r2SCAN + spin-orbit coupling run on BiCa₂Ba₂SbO (space group I4mm, tetragonal) (remark: The undoped crystal's own electrons and holes change the coefficient by 10 μV/K or more up to 10¹⁹ per cm³ at 600 K and up to 10¹⁹ at 900 K, and the second set's often at heavier doping and lower temperature too. Those values hang on the gap, and on giving electrons and holes the same relaxation time. r2SCAN usually makes a gap too narrow. HSE06 gives these bands a gap of 0.39 eV) finished: intrinsic S at room temperature (DOS scattering model) = -148 uV/K, intrinsic S at T = 600 K (DOS scattering model) = -93 uV/K, intrinsic S at T = 900 K (DOS scattering model) = -63 uV/K
HSE06 + spin-orbit coupling run on WMoS₄ (tungsten molybdenum sulfide) (space group P3̄m1, trigonal) finished: intrinsic S at T = 900 K (DOS scattering model) = 514 uV/K
r2SCAN + spin-orbit coupling run on Ba2Sr2P2O (space group I4/mmm) (remark: The undoped crystal's own electrons and holes change the coefficient by 10 μV/K or more up to 10¹⁸ per cm³ at 900 K, and the second set's often at heavier doping and lower temperature too. Those values hang on the gap, and on giving electrons and holes the same relaxation time. r2SCAN usually makes a gap too narrow. HSE06 gives these bands a gap of 1.19 eV) finished: intrinsic S at T = 600 K (DOS scattering model) = -553 uV/K, intrinsic S at T = 900 K (DOS scattering model) = -440 uV/K
HSE06 + spin-orbit coupling run on CaZnAs (space group C2/m) finished: intrinsic S at T = 600 K (DOS scattering model) = -147 uV/K, intrinsic S at T = 900 K (DOS scattering model) = -17 uV/K
HSE06 + spin-orbit coupling run on CaRh₂B₂ (calcium rhodium boride) (space group Fddd, orthorhombic) finished: intrinsic S at room temperature (DOS scattering model) = 6 uV/K, intrinsic S at T = 600 K (DOS scattering model) = 11 uV/K, intrinsic S at T = 900 K (DOS scattering model) = 17 uV/K
HSE06 + spin-orbit coupling run on Hg₃BeS₄ (mercury beryllium sulfide) (space group I4̄2m, tetragonal) finished: intrinsic S at T = 900 K (DOS scattering model) = -745 uV/K
r2SCAN + spin-orbit coupling run on AuAg₂PS₄ (space group Fmm2, orthorhombic) finished: intrinsic S at T = 900 K (DOS scattering model) = -760 uV/K
r2SCAN + spin-orbit coupling run on Ag₃SeO₄F (space group P4̄3m, cubic) (remark: The undoped crystal's own electrons and holes change the coefficient by 10 μV/K or more up to 10¹⁸ per cm³ at 600 K and up to 10²⁰ at 900 K, and the second set's often at heavier doping and lower temperature too. Those values, of which some even have their sign reversed, hang on the gap, and on giving electrons and holes the same relaxation time. r2SCAN usually makes a gap too narrow. HSE06 gives these bands a gap of 1.97 eV) finished: intrinsic S at T = 600 K (DOS scattering model) = -520 uV/K, intrinsic S at T = 900 K (DOS scattering model) = -335 uV/K
r2SCAN + spin-orbit coupling run on o-SiP₂ (space group Pbam, orthorhombic) finished: intrinsic S at T = 900 K (DOS scattering model) = -466 uV/K
HSE06 + spin-orbit coupling run on ScNbIr₂Sb₂ (scandium niobium iridium antimonide) (space group Pmn2₁, orthorhombic) finished: intrinsic S at T = 600 K (DOS scattering model) = -125 uV/K, intrinsic S at T = 900 K (DOS scattering model) = -38 uV/K
r2SCAN + spin-orbit coupling run on Ca₅Ga₂Sb₆ (calcium gallium antimonide) (space group Pbam, orthorhombic) (remark: The undoped crystal's own electrons and holes change the coefficient by 10 μV/K or more up to 10¹⁹ per cm³ at 300 K, up to 10²⁰ at 600 K and up to 10²⁰ at 900 K, and the second set's often at heavier doping and lower temperature too. Those values, of which some even have their sign reversed, hang on the gap, and on giving electrons and holes the same relaxation time. r2SCAN usually makes a gap too narrow. HSE06 gives these bands a gap of 0.30 eV) finished: intrinsic S at room temperature (DOS scattering model) = -70 uV/K, intrinsic S at T = 600 K (DOS scattering model) = -54 uV/K, intrinsic S at T = 900 K (DOS scattering model) = -33 uV/K
HSE06 run on HoP (space group Fm-3m) finished: intrinsic S at room temperature (DOS scattering model) = -5 uV/K, intrinsic S at T = 600 K (DOS scattering model) = -10 uV/K, intrinsic S at T = 900 K (DOS scattering model) = -14 uV/K
r2SCAN + spin-orbit coupling run on AgCd2GaSe4 (space group Pm) (remark: The undoped crystal's own electrons and holes change the coefficient by 10 μV/K or more up to 10²⁰ per cm³ at 300 K, up to 10²⁰ at 600 K and up to 10²⁰ at 900 K, and the second set's often at heavier doping and lower temperature too. Those values, of which some even have their sign reversed, hang on the gap, and on giving electrons and holes the same relaxation time. r2SCAN usually makes a gap too narrow. HSE06 gives these bands a gap of 0.02 eV) finished: intrinsic S at room temperature (DOS scattering model) = -124 uV/K, intrinsic S at T = 600 K (DOS scattering model) = -110 uV/K, intrinsic S at T = 900 K (DOS scattering model) = -86 uV/K
HSE06 + spin-orbit coupling run on Sr₃In₂P₄ (strontium indium phosphide) (space group Pnnm, orthorhombic) finished: intrinsic S at T = 900 K (DOS scattering model) = -661 uV/K
r2SCAN + spin-orbit coupling run on La-Mg-Sn compound LaMgSn₂ (space group I4̄2m, tetragonal) (remark: The undoped crystal's own electrons and holes change the coefficient by 10 μV/K or more up to 10²¹ per cm³ at 300 K, up to 10²¹ at 600 K and up to 10²¹ at 900 K, and the second set's often at heavier doping and lower temperature too. Those values hang on the overlap, and on giving electrons and holes the same relaxation time. r2SCAN can close a real gap. HSE06 gives these bands no gap) finished: intrinsic S at room temperature (DOS scattering model) = 10 uV/K, intrinsic S at T = 600 K (DOS scattering model) = 18 uV/K, intrinsic S at T = 900 K (DOS scattering model) = 22 uV/K
r2SCAN + spin-orbit coupling run on Li₃NdSb₂ (lithium neodymium antimonide) (space group P3̄m1, trigonal) (remark: The undoped crystal's own electrons and holes change the coefficient by 10 μV/K or more up to 10¹⁹ per cm³ at 300 K, up to 10²⁰ at 600 K and up to 10²⁰ at 900 K, and the second set's often at heavier doping and lower temperature too. Those values, of which some even have their sign reversed, hang on the overlap, and on giving electrons and holes the same relaxation time. r2SCAN can close a real gap. In the DFT code and without spin-orbit coupling, HSE06 gives these bands a gap of 0.07 eV) finished: intrinsic S at room temperature (DOS scattering model) = 35 uV/K, intrinsic S at T = 600 K (DOS scattering model) = 36 uV/K, intrinsic S at T = 900 K (DOS scattering model) = 37 uV/K
r2SCAN + spin-orbit coupling run on HoSe₂ (holmium selenide) (space group P4/nmm, tetragonal) (remark: The undoped crystal's own electrons and holes change the coefficient by 10 μV/K or more up to 10²⁰ per cm³ at 300 K, up to 10²¹ at 600 K and up to 10²¹ at 900 K, and the second set's often at heavier doping and lower temperature too. Those values hang on the overlap, and on giving electrons and holes the same relaxation time. r2SCAN can close a real gap) finished: intrinsic S at room temperature (DOS scattering model) = 1 uV/K, intrinsic S at T = 600 K (DOS scattering model) = 4 uV/K, intrinsic S at T = 900 K (DOS scattering model) = 6 uV/K
r2SCAN + spin-orbit coupling run on HfTi₂Ni₄As₄ (hafnium titanium nickel arsenide) (space group Pm, monoclinic) (remark: The undoped crystal's own electrons and holes change the coefficient by 10 μV/K or more up to 10²⁰ per cm³ at 300 K, up to 10²¹ at 600 K and up to 10²¹ at 900 K, and the second set's often at heavier doping and lower temperature too. Those values, of which some even have their sign reversed, hang on the overlap, and on giving electrons and holes the same relaxation time. r2SCAN can close a real gap. HSE06 gives these bands no gap) finished: intrinsic S at room temperature (DOS scattering model) = 49 uV/K, intrinsic S at T = 600 K (DOS scattering model) = 49 uV/K, intrinsic S at T = 900 K (DOS scattering model) = 42 uV/K
r2SCAN + spin-orbit coupling run on ZnMgSi₂As₄ (space group I4̄, tetragonal) finished: intrinsic S at T = 900 K (DOS scattering model) = -338 uV/K
r2SCAN + spin-orbit coupling run on AuYBaTeSe₂ (space group Cmcm, orthorhombic) (remark: The undoped crystal's own electrons and holes change the coefficient by 10 μV/K or more up to 10¹⁸ per cm³ at 900 K, and the second set's often at heavier doping and lower temperature too. Those values hang on the gap, and on giving electrons and holes the same relaxation time. r2SCAN usually makes a gap too narrow. HSE06 gives these bands a gap of 1.43 eV) finished: intrinsic S at T = 600 K (DOS scattering model) = 425 uV/K, intrinsic S at T = 900 K (DOS scattering model) = 236 uV/K
r2SCAN + spin-orbit coupling run on RbTlO₂ (rubidium thallium oxide) (space group R3̄m, rhombohedral) (remark: The undoped crystal's own electrons and holes change the coefficient by 10 μV/K or more up to 10¹⁸ per cm³ at 900 K, and the second set's often at heavier doping and lower temperature too. Those values hang on the gap, and on giving electrons and holes the same relaxation time. r2SCAN usually makes a gap too narrow. HSE06 gives these bands a gap of 2.02 eV) finished: intrinsic S at T = 900 K (DOS scattering model) = -643 uV/K
r2SCAN + spin-orbit coupling run on Bi3In3S8 (space group R-3m) (remark: The undoped crystal's own electrons and holes change the coefficient by 10 μV/K or more up to 10²¹ per cm³ at 300 K, up to 10²¹ at 600 K and up to 10²¹ at 900 K, and the second set's often at heavier doping and lower temperature too. Those values, of which some even have their sign reversed, hang on the overlap, and on giving electrons and holes the same relaxation time. r2SCAN can close a real gap. HSE06 gives these bands no gap) finished: intrinsic S at room temperature (DOS scattering model) = 18 uV/K, intrinsic S at T = 600 K (DOS scattering model) = 29 uV/K, intrinsic S at T = 900 K (DOS scattering model) = 36 uV/K
HSE06 + spin-orbit coupling run on Cu₄SiP₈ (space group I4₁/a, tetragonal) finished: intrinsic S at T = 900 K (DOS scattering model) = -388 uV/K
HSE06 + spin-orbit coupling run on HgCdSe₂ (mercury cadmium selenide) (space group Pmn2₁, orthorhombic) finished: intrinsic S at room temperature (DOS scattering model) = -926 uV/K, intrinsic S at T = 600 K (DOS scattering model) = -447 uV/K, intrinsic S at T = 900 K (DOS scattering model) = -288 uV/K